Task: estimate the WC result for MgVRu<sub>2</sub> [P4/mmm].
Answer: density of states within about 0.2 eV of the Fermi energy 0.683 states/eV per atom and ⟨v<sub>F</sub>⟩ 3.780 10⁵ m/s

Q: What does MACE-MPA-0 (machine-learned potential) give for Ba2ZrSnO6 [P4/mmm]?
A: The G<sub>H</sub> is 82.25 GPa, the VRH Young's modulus is 206.5 GPa, the second-order elastic constant C<sub>11</sub> is 259.4 GPa, the second-order elastic constant C<sub>12</sub> is 78.10 GPa, the second-order elastic constant C<sub>13</sub> is 80.84 GPa and the second-order elastic constant C<sub>33</sub> is 267.4 GPa.

Q: What does DFT (LDA) give for Ta<sub>2</sub>Ti<sub>3</sub>CN<sub>4</sub> [P-6m2] (remark: doubtful: it includes the strain energy of another functional's geometry)?
A: The heat of formation is -1.44 eV atom⁻¹.

Task: estimate the HSE06+D3(BJ) result for PtSeTe [P-3m1] (-2.25% [1-100] uniaxial strain).
Answer: density of states within about 0.2 eV of the Fermi energy 0.279 states/eV per atom, strain energy 4.971 meV atom⁻¹ and σ<sub>uniaxial</sub> (tensile > 0) -3.297 GPa

Q: What does GW (G0W0 from r²SCAN) give for Mg3ZnO4 [Pm-3m] (-4.5% uniaxial strain along [111])?
A: The computed lowest direct band-gap energy E<sub>dir</sub> is 5.944 eV.

Task: estimate the SevenNet-0 (machine-learned potential) result for Hf<sub>2</sub>AlC MAX phase [P6<sub>3</sub>/mmc] (remark: without LO-TO splitting).
Answer: highest Γ-point phonon frequency 542 cm^-1

Task: estimate the DFT-HSE06 result for Nb<sub>2</sub>Ta<sub>3</sub>V [R-3m].
Answer: heat of formation 0.07 eV atom⁻¹

Q: What does DFT-PBEsol give for stannite-type CCdTS?
A: The cell volume per atom is 20.7 Å³ per atom.

Q: What does DFT-r2SCAN give for WCu2Ni [P4/mmm] (remark: without LO-TO splitting)?
A: The highest Γ-point phonon frequency is 227 cm^-1.

Q: What does r²SCAN+rVV10 give for Zr<sub>3</sub>MnO [Pm-3m] (-1% [110] uniaxial strain)?
A: The magnetic moment is 0.56 μB/atom.

Q: What does DFT-PBEsol give for HfIr<sub>5</sub>Al<sub>4</sub> [P4/mmm]?
A: The bulk modulus B is 243 GPa.

Q: What does DFT-r2SCAN give for Sr<sub>2</sub>PdLiN [P4/mmm]?
A: The cell volume per atom is 21.5 Å³ per atom.

Q: What does WC give for MgTiRu2 [P4/mmm]?
A: The density of states within about 0.2 eV of the Fermi energy is 0.953 states/eV per atom and the ⟨v<sub>F</sub>⟩ is 3.820 10⁵ m/s.

Task: estimate the DFT-PBEsol result for AuCu2PS4 [I-42m].
Answer: minimum optical phonon frequency ω<sub>min</sub> at the Γ point (imaginary modes negative) 15.80 cm^-1

Task: estimate the HSE12s result for NiAs-type aluminium phosphide [P6<sub>3</sub>/mmc] (pressurized to 8 GPa) (remark: without LO-TO splitting).
Answer: highest Γ-point phonon frequency 497 cm^-1

Task: estimate the DFT-PBEsol result for SnZrF6 [Fm-3m].
Answer: bulk modulus B 55 GPa